When CaSnN2 [R-3m] (wavelength: 355, thickness: 2000, diameter: 50, bias: 3, gap: HSE06, bands: semilocal, electron mobility: 240, hole mobility: 23, shift: 0.3) is calculated with a device simulation on DFT inputs (remark: with an input set by hand), the μ_n (photodiode) is 240.0 cm² V⁻¹ s⁻¹ and the mobility μ_p of holes in the photodiode material is 23.0 cm² V⁻¹ s⁻¹.
We ran AMSET (on r2SCAN's bands) on MgAl2Se4 [R-3m] and found that its μ_n (photodiode) is 128.6 cm² V⁻¹ s⁻¹ and its mobility μ_p of holes in the photodiode material is 23.1 cm² V⁻¹ s⁻¹.
We ran AMSET (on r2SCAN's bands) on Bi2MoO6 [Pca21] and found that its μ_n (photodiode) is 3.9 cm² V⁻¹ s⁻¹ and its mobility μ_p of holes in the photodiode material is 1.9 cm² V⁻¹ s⁻¹.
We ran AMSET (on r2SCAN's bands) on CaP4 [P21/c] (wavelength: 630, thickness: 600, diameter: 10, bias: 0.5, gap: HSE06, bands: semilocal) and found that its μ_n (photodiode) is 28.1 cm² V⁻¹ s⁻¹ and its mobility μ_p of holes in the photodiode material is 44.1 cm² V⁻¹ s⁻¹.
When BiCdO3 [R3] (wavelength: 430, thickness: 400, diameter: 20, bias: 0.8, gap: G0W0, bands: semilocal) is calculated with AMSET (on r2SCAN's bands), the μ_n (photodiode) is 29.3 cm² V⁻¹ s⁻¹ and the mobility μ_p of holes in the photodiode material is 7.2 cm² V⁻¹ s⁻¹.
We ran AMSET (on r2SCAN's bands) on spinel magnesium thioaluminate (wavelength: 248, thickness: 2000, diameter: 50, bias: 3, gap: HSE06, bands: semilocal) and found that its μ_n (photodiode) is 132.4 cm² V⁻¹ s⁻¹ and its mobility μ_p of holes in the photodiode material is 21.4 cm² V⁻¹ s⁻¹.
We ran AMSET (on r2SCAN's bands) on BaGe2PN5 [P212121] (wavelength: 205, thickness: 2000, diameter: 50, bias: 3, gap: HSE06, bands: semilocal) and found that its μ_n (photodiode) is 92.1 cm² V⁻¹ s⁻¹ and its mobility μ_p of holes in the photodiode material is 10.3 cm² V⁻¹ s⁻¹.
When ZnSn2O5 [Cmcm] is calculated with AMSET (on r2SCAN's bands), the μ_n (photodiode) is 104.6 cm² V⁻¹ s⁻¹ and the mobility μ_p of holes in the photodiode material is 7.1 cm² V⁻¹ s⁻¹.
When arsenic(V) oxide [P21/c] is calculated with AMSET (on r2SCAN's bands), the μ_n (photodiode) is 121.1 cm² V⁻¹ s⁻¹ and the mobility μ_p of holes in the photodiode material is 2.3 cm² V⁻¹ s⁻¹.
When HfTaN3 [R-3] (wavelength: 355, thickness: 2000, diameter: 80, bias: 5, gap: HSE06, bands: semilocal) is calculated with AMSET (on r2SCAN's bands), the μ_n (photodiode) is 118.2 cm² V⁻¹ s⁻¹ and the mobility μ_p of holes in the photodiode material is 48.7 cm² V⁻¹ s⁻¹.
When tetragonal yttrium oxyfluoride is calculated with AMSET (on r2SCAN's bands), the μ_n (photodiode) is 19.2 cm² V⁻¹ s⁻¹ and the mobility μ_p of holes in the photodiode material is 4.6 cm² V⁻¹ s⁻¹.
When GeSi11C12 [Pm] (wavelength: 193, thickness: 1000, diameter: 30, bias: 2, gap: HSE06, bands: semilocal) is calculated with AMSET (on r2SCAN's bands), the μ_n (photodiode) is 2680.9 cm² V⁻¹ s⁻¹ and the mobility μ_p of holes in the photodiode material is 445.1 cm² V⁻¹ s⁻¹.